Calculated properties

With r²SCAN, we obtain for a HfAl3/CdTe(001) Schottky contact an interface energy of 0.80 J/m².
With r2SCAN+rVV10, we obtain for RbAlF4(100) on Ba2TiSi2O8(110) a work of separation of 0.77 J/m², a shortest distance across of 1.81 Å and an interface dipole of -0.84 eV.
With r2SCAN+rVV10, we obtain for Ag2GeO3(010) on TiO2(101) [P4_2/mnm] a work of separation of 1.62 J/m², a shortest distance across of 1.76 Å and an interface dipole of -1.06 eV.
With r²SCAN, we obtain for a MgLa/SiGe(100) Schottky contact an interface energy of -1.42 J/m².
Calculations on MoSTe on WSeTe with HSE06 with r2SCAN's spin-orbit shift yield a computed lower sheet's gap of 1.493 eV and a computed upper sheet's gap of 1.490 eV.
With r²SCAN, we obtain for Y on AlGaSb2(110) an interface energy of -2.36 J/m².
Calculations on a Hf2Ga/O-terminated diamond(100) Schottky contact with r²SCAN yield an interface energy of -5.53 J/m².
With r2SCAN+rVV10 with HSE06 band edges, we obtain for a ScPd3(110)/RbNdO2(10-14) stack (remark: this method failed a lab check: a barrier's change between two metals on one substrate; 4f levels left out) an electron barrier of 0.72 eV and a hole barrier of 4.07 eV.
With a dielectric-dependent hybrid + SOC, we obtain for Sr0.5Ca0.5SnO3/SrHfO3 on Sr0.5Ca0.5SnO3(001) a hole barrier from the first layer into the second of -0.279 eV, a computed first layer's gap of 4.622 eV and a computed second layer's gap of 6.322 eV.
Calculations on Al substituting for Si at the CoSi2(001)/Si(001) interface with a half monolayer of Co (1.69×10¹⁴ cm⁻²) with r²SCAN (remark: an idealized interface; this method failed its lab check) yield a shift of the electron barrier (doped less clean) of 0.03 eV.
Calculations on La(111) on HfN(001) (rock salt structure) with r2SCAN+rVV10 yield a work of separation of 2.34 J/m², a work of adhesion (at most twice the metal's surface energy) of 1.70 J/m², a contact angle of 0 degrees and a spacing of 2.65 Å.
With r2SCAN+rVV10, we obtain for TaB2(0001) on Li2CeP2(0001) a shortest distance across of 2.48 Å and an interface dipole of 2.08 eV.
Calculations on the AgI(110)/BaSrTi2O6(100) [perovskite (110)] heterojunction with r2SCAN+rVV10 with HSE06 band edges yield a valence offset (film less substrate) of 1.58 eV and a conduction offset (film less substrate) of 0.55 eV.
Calculations on a Hf2Ga/diamond(110) Schottky contact with r2SCAN with HSE06 band edges (remark: this method failed its lab check) yield an electron barrier of 4.21 eV and a hole barrier of 1.09 eV.
With r2SCAN+rVV10 with HSE06 band edges, we obtain for P-6m2 WC(10-10) on R-3m GaGeTe(0001) (remark: this method failed a lab check: a barrier's change between two metals on one substrate) an electron barrier of 0.95 eV and a hole barrier of -0.15 eV.
With r2SCAN with HSE06 band edges, we obtain for a Cr3Ga/In2AsP(001) Schottky contact (remark: this method failed its lab check) an electron barrier of -0.07 eV and a hole barrier of 0.82 eV.
With r2SCAN+rVV10, we obtain for Pd(110) on SiGe(110) (remark: this method failed a lab check: work of separation) a work of separation of 4.24 J/m².
Calculations on crystalline Nb3ZrN4 on amorphous Al2O3 with 4.5 O/nm² between them with r2SCAN with HSE06 band edges (remark: a learned potential made the glass; doubtful) yield a hole barrier of 3.493 eV.
With dielectric-dependent PBE0, we obtain for an a-Ti0.5Y0.5O1.07N0.46/Ge gate stack (remark: a learned potential made the glass; this method failed its lab check) a computed insulator gap of 4.011 eV.
Calculations on a Tm/AlGaSb2(001) Schottky contact with r2SCAN with HSE06 band edges (remark: this method failed a lab check: a barrier's change between two contacts on one III–V crystal; this method failed a lab check: a barrier's change between two nitrides or other such compounds on Si or Ge; 4f levels left out) yield an electron barrier of 0.04 eV and a hole barrier of 0.80 eV.
With r2SCAN+rVV10, we obtain for Al(111) on a rutile-structured IrO2(110) substrate a spacing of 0.87 Å.
Calculations on the CaF2(111)/tetragonal BaTiO3(100) heterojunction with r2SCAN+rVV10 with HSE06 band edges yield a valence offset (film less substrate) of -2.77 eV and a conduction offset (film less substrate) of 3.44 eV.
With r2SCAN+rVV10, we obtain for Pd7Se2(001) on monoclinic Al2O3(100) a shortest distance across of 2.22 Å and an interface dipole of 0.52 eV.
Calculations on the TiS3(10-1)/CuRhO2(10-14) heterojunction with r2SCAN+rVV10 with HSE06 band edges yield a valence offset (film less substrate) of 0.69 eV and a conduction offset (film less substrate) of -0.51 eV.